Ta3Nb2VC6 in C2/m, (0 1 0) face, 9.3 Å thick film
functional: hybrid DFT (HSE06)
remark: doubtful: it includes the strain energy of another functional's geometry
surface energy per unit area: 3.4 J/m^2